Task: estimate the rev-vdW-DF2 result for the Langmuir–Hinshelwood reaction of Ta(CH3)2* with H* yielding Ta(CH3)* and CH4* on N-terminated epsilon-TaN(10-11) (remark: the saddle is only one stage's, and another may be higher; DFT didn't follow the whole path).
Answer: Ta-C distance in the transition state (breaking bond) 2.34 Å, C-H distance in the transition state (forming bond) 1.43 Å, magnitude of the transition state's imaginary frequency (rigid slab) 1024 cm-1, net Bader charge on the adsorbate in the transition state 0.59 e and zero-point correction to the forward barrier -0.04 eV

Task: estimate the rev-vdW-DF2 result for Ta(CH2)(CH3)2Cl2(ads) → Ta(CH3)2Cl2(ads) + CH2(ads) on Al3Ta(110) with Al termination.
Answer: Ta-C distance in the transition state (breaking bond) 3.45 Å, magnitude of the transition state's imaginary frequency (rigid slab) 43 cm-1, net Bader charge on the adsorbate in the transition state -2.57 e and zero-point correction to the forward barrier 0.01 eV